formula & method & Zn-H distance (new bond in the first product) [Å] & Zn-H Mayer bond order (new bond in the first product) & Hirshfeld charge on the Zn in the first product [e] & Si-C distance (new bond in the second product) [Å] & Si-C Mayer bond order (new bond in the second product) & Hirshfeld charge on the Si in the second product [e] \\
\hline
gas-phase ligand-exchange reaction ZnH(C$_2$H$_5$) + SiH$_4$ → ZnH$_2$ + SiH$_3$CH$_2$CH$_3$ & ωB97X-D3(BJ) & 1.54 & 0.96 & 0.35 & 1.87 & 1.06 & 0.30 \\